rev-vdW-DF2 gives atomic Cl adsorbed on Ni/Si-terminated NiSi(111) (remark: this method missed its lab check) a ΔE_ads (negative for stable adsorption) of -3.84 eV and a formation energy relative to HCl(g) and H2(g) of -1.56 eV.
transition-state theory on r2SCAN+rVV10 predicts that the reaction [C5H9O2]* + Ru(tmm)(CO)3 → [C5H9O2]Ru(tmm)(CO)2* + CO (Ru(tmm)(CO)3 = tricarbonyl(trimethylenemethane)ruthenium) at a full inhibitor layer of pivalic acid (bound by tBuCOOH + NH2* → C5H9O2* + NH3; 3.4 per nm²), less one molecule per cell, on amorphous Si3N4 with 4.3 NH2 and 4.3 NH per nm² (1.16 nm² cell, gas at 10 Pa) (remark: not checked against measurements; its edge-sharing tetrahedra may be unusually reactive; one patch of a glass that a learned potential made; the slab has a lower form; with estimated vibrations) has an Arrhenius activation energy E_a with the adsorbed state as initial state, T = 250 °C of 1.88 eV, a log10 of the attempt frequency for reaction from the adsorbed state in s⁻¹ at 250 °C of 13.5, a base-10 logarithm of the unimolecular rate constant from the adsorbed state in s⁻¹ at 250 °C of -4.6, a base-10 logarithm of the reverse rate coefficient in s⁻¹ at 250 °C of 9.9 and a log10 of the reaction probability at 250 °C of -16.3.